Calculated properties

LDA gives Er$_{2}$NiSn$_{6}$ (space group Cmmm, no. 65) (remark: 4f levels left out) a calculated band gap of 0.00 eV. In experiments on W2C (Pbcn), the band gap is 0 eV (orthorhombic, metallic, no gap). r2SCAN gives W2C (space group Pbcn) a calculated band gap of 0.00 eV. HSE06 predicts that TlBF$_{4}$ (space group Pnma, no. 62) has a calculated band gap of 6.77 eV. HSE06 predicts that MgSn(BO$_{3}$)$_{2}$ (space group R$\bar{3}$, no. 148) has a calculated band gap of 5.84 eV.